Computed values

r2SCAN run on LaPtAlSi2 in I4mm finished: electron-phonon resistivity at 300 K = 29.0 μΩ-cm
PBEsol run on LaYMo2N6 in Amm2, -2.25% (010) biaxial strain, out-of-plane dimension fixed (remark: doubtful) finished: mean clamped-ion dielectric constant = 10.26, isotropically averaged refractive index n(λ → ∞) = 3.203
PBEsol run on W3NbC4 in Amm2 finished: DOS within ~0.2 eV of E_F = 0.394 states/eV per atom, arithmetic mean of the Voigt and Reuss shear moduli = 238.4 GPa, E_Hill = 589.8 GPa, VRH Poisson's ratio = 0.237, longitudinal sound speed in the polycrystalline material = 7.116 km s⁻¹, transverse elastic wave velocity in the polycrystal = 4.178 km s⁻¹
PBEsol run on AuCuIn2O4 in P-6m2 finished: atomic volume = 14.2 Å³ per atom
HSE06 run on Cs2InSb in Amm2 finished: ρ = 4.166 g/cc, average distance from each atom to its closest neighbor = 3.447 Å, lattice constant a = 4.640 Å, b-axis lattice constant = 5.942 Å, cell parameter along the c axis = 14.52 Å, average nearest-neighbor distance at the 2-coordinate Sb site = 2.911 Å
DD-RSH-CAM run on ZnIn2SnO6 in R-3 finished: theoretical band-gap energy = 4.14 eV
TM run on MnFe7 in Fm-3m, in the MnNi7 lattice finished: total magnetic moment per atom = 0.97 μB/atom
LDA (VWN) run on V2S in P4/nmm finished: theoretical band-gap energy = 0.00 eV
WC run on SrCaPt2Ge2Si4 in Amm2 finished: formation enthalpy = -0.69 eV/atom
PBEsol run on RbLiWO4 in I-4 finished: atomic volume = 18.6 Å³ per atom
PBEsol run on Ca2Mg3InZn4 in C222 (remark: doubtful) finished: excess enthalpy over a mechanical mixture of I4/mmm CaMg2Zn2 and I4/mmm CaIn2Zn2 = -17.80 meV atom⁻¹
r2SCAN run on CsVOBrCl3 in P1 finished: longest Cl bond length in the first coordination shell = 2.293 Å
r2SCAN run on In5GaAlAsSb6 in Cm finished: ρ = 5.422 g/cc, average distance from each atom to its closest neighbor = 2.697 Å, lattice constant a = 32.23 Å, b-axis lattice constant = 4.504 Å, cell parameter along the c axis = 6.353 Å, conventional unit-cell parameter β = 101.3 °
LDA run on Zr2SnSe3Te3 in P3m1 finished: softest optical mode frequency at q = 0 (negative if unstable) = 13.96 cm⁻¹
vdW-DF-C09 run on Ta2Ru in I4/mcm finished: DOS within ~0.2 eV of E_F = 0.975 states/eV per atom
r2SCAN run on CsCl-type CoGa, 9 GPa finished: lattice constant a = 2.805 Å, ρ = 9.676 g/cc, average distance from each atom to its closest neighbor = 2.430 Å, shortest Co–neighbor distance in the first coordination shell = 2.430 Å, longest Co bond length in the first coordination shell = 2.430 Å, ΔV/V = -3.995 % [observed: CoGa (B2, Pm-3m) at ambient pressure: a = 2.875 Å]
PBEsol run on Sc6Tl2InS3 in C2/m finished: atomic volume = 20.3 Å³ per atom
GW (G₀W₀@r²SCAN) run on alpha-GaN finished: theoretical band-gap energy = 3.18 eV [observed: band gap 3.4 eV (2H)]
PBEsol run on TaWMo2Si8 in Pmmm finished: elastic-constant Debye temperature T_D = 640.3 K
DD-PBE0 run on spinel CdAl2O4, [110]–[001] shear strain: +3% finished: theoretical band-gap energy = 5.48 eV
HSEsol run on rock-salt MgSe finished: atomic volume = 20.0 Å³ per atom
HSE06 run on Li2MgBr3Cl in Amm2 finished: atomic volume = 22.9 Å³ per atom
PBEsol run on MgZn3Ge4O12 in C2 finished: mean clamped-ion dielectric constant = 3.986, isotropically averaged refractive index n(λ → ∞) = 1.997
PBEsol run on Ag2GaAlO4 in Pmma (remark: without LO-TO splitting) finished: highest optical phonon frequency at Γ = 711 cm⁻¹
r2SCAN run on LiInO2 in I-42d finished: harmonic average of the effective mass of holes over crystal directions = 0.930 mₑ
r2SCAN run on SrHgSn in P63mc finished: formation enthalpy = -0.65 eV/atom
HSE06 run on LaMoN3 in Pmc21, uniaxial strain ε = -1.6% along [010] finished: theoretical lowest direct band-gap energy E_dir = 2.201 eV
PBEsol run on Nb3Zn in Pm-3m (remark: doubtful: the cell is unstable against strain in DFT) finished: elastic modulus C11 = 120.2 GPa, elastic modulus C12 = 194.5 GPa, elastic modulus C44 = 61.56 GPa
PBEsol run on GeSiC2 in R3m finished: elastic modulus C33 = 491.3 GPa, elastic modulus C44 = 146.9 GPa, VRH Poisson's ratio = 0.177, H_V (empirical estimate) = 25.28 GPa, longitudinal sound speed in the polycrystalline material = 9.564 km s⁻¹, transverse elastic wave velocity in the polycrystal = 5.993 km s⁻¹
PET-MAD-S 1.6 (machine-learned potential) run on Cs2Y2MgCdSe6 in Amm2 finished: softest optical mode frequency at q = 0 (negative if unstable) = 38.81 cm⁻¹
PBEsol run on NaHSe in R-3m (remark: doubtful) finished: harmonic average of the effective mass of holes over crystal directions = 0.586 mₑ
PBEsol run on ScZrN2 in P4/mmm finished: softest optical mode frequency at q = 0 (negative if unstable) = 247.4 cm⁻¹